1. diamond cubic Si (Fd-3m), Sb on Si's site next to a vacancy of Si, charge 0, spin 1/2, about Cs symmetry: PBEsol on HSE06 geometries (remark: the ground state is unsure) net unpaired spin on all antimony atoms combined 0.02 electrons, net unpaired spin on all silicon atoms combined 0.98 electrons